Calculated properties

compound, functional, remark, result
R-3c CaCO3(10-14) on P-3m1 SnS2(0001), r²SCAN+rVV10, -, ideal work of separation 0.298 J m⁻²; shortest nearest-neighbor distance across the interface 3.02 Å; interfacial dipole energy 0.0347 eV
C2/c Bi2Se3O10(100) on R-3m Bi2Se3(0001), r²SCAN+rVV10, -, ideal work of separation 0.162 J m⁻²; shortest nearest-neighbor distance across the interface 3.20 Å; interfacial dipole energy -0.0625 eV
P63/mmc ScTe(10-10) on R-3m Bi2Se3(0001), r²SCAN+rVV10, this method failed a lab check: work of separation, ideal work of separation 0.303 J m⁻²
C2/m As2Te3(001) on I4/mcm SrS2(100), r²SCAN+rVV10, -, ideal work of separation 0.435 J m⁻²; shortest nearest-neighbor distance across the interface 2.57 Å; interfacial dipole energy 0.404 eV
F-43m ErNiSb(110) on Pm-3m SrTiO3(110), r²SCAN+rVV10, -, ideal work of separation 1.74 J m⁻²; shortest nearest-neighbor distance across the interface 1.99 Å; interfacial dipole energy -0.0501 eV
P63/mmc InGaO3(11-20) on Fm-3m AgBr(100), r²SCAN+rVV10, -, ideal work of separation 0.961 J m⁻²; shortest nearest-neighbor distance across the interface 2.42 Å; interfacial dipole energy -0.0775 eV
"Fm-3m Al(110) on Fm-3m LaH2(110), coincidence cell 3", r²SCAN+rVV10, -, ideal work of separation 1.50 J m⁻²; shortest nearest-neighbor distance across the interface 1.93 Å; Φ(Al) − Φ(LaH2) 2.52 eV
Fm-3m BaO(100) on R-3m LaCuO2(01-12), r²SCAN+rVV10, -, ideal work of separation 0.828 J m⁻²; shortest nearest-neighbor distance across the interface 2.59 Å; interfacial dipole energy -1.44 eV
film of Sn(100) on polar orthorhombic hafnia-type HfO2(210), r²SCAN+rVV10, this method failed a lab check: a work of adhesion's change between two substrates, "ideal work of separation 0.750 J m⁻²; min(W_sep, 2γ_metal) 0.748 J m⁻²; angle of contact 75.0 degrees"
Pm-3m LaAlO3(100) on Cmc21 Bi2SiO5(100), r²SCAN+rVV10, -, ideal work of separation 1.93 J m⁻²; shortest nearest-neighbor distance across the interface 1.81 Å; interfacial dipole energy 0.359 eV
P4/nmm CuMnAs(100) on P63/mmc PdTe(0001), r²SCAN+rVV10, -, ideal work of separation 1.60 J m⁻²; shortest nearest-neighbor distance across the interface 2.48 Å; Φ(CuMnAs) − Φ(PdTe) -0.449 eV
F-43m GaP(110) on I-42d CuInS2(110), r²SCAN+rVV10, -, ideal work of separation 1.64 J m⁻²; shortest nearest-neighbor distance across the interface 2.24 Å; interfacial dipole energy 0.00804 eV
I4/mmm In(110) on P63/mmc Tc(0001), r²SCAN+rVV10, -, ideal work of separation 2.64 J m⁻²; shortest nearest-neighbor distance across the interface 2.78 Å; Φ(In) − Φ(Tc) -0.659 eV
Pnnm FeSe2(101) on I-4 ZnGa2Te4(100), r²SCAN+rVV10, -, ideal work of separation 0.418 J m⁻²; shortest nearest-neighbor distance across the interface 2.58 Å; interfacial dipole energy 0.374 eV
R-3m MgCN2(01-12) on I4/mmm Ca4Sb2O(001), r²SCAN+rVV10, -, ideal work of separation 0.473 J m⁻²; shortest nearest-neighbor distance across the interface 2.51 Å; interfacial dipole energy -0.826 eV
Fd-3m Ge(100) on I-42m Cu2WS4(001), r²SCAN+rVV10, -, ideal work of separation 0.588 J m⁻²; shortest nearest-neighbor distance across the interface 2.41 Å; interfacial dipole energy -0.178 eV